Calculated properties

Within rev-vdW-DF2, SiCl3F adsorbed on Si-terminated ZrSi2(021) (axes c < a < b) is found to have an intra-adsorbate F–Si bond length of 1.59 angstrom and an intra-adsorbate Si–Cl bond length of 2.03 angstrom.